Calculated properties

- Co3 Li3 O12 Te2 in P1̄: r2SCAN+U V/N 9.7 A^3/atom
- La5 P2 S3 in I4/mmm: r2SCAN net magnetic moment μ 0.00 Bohr magnetons per atom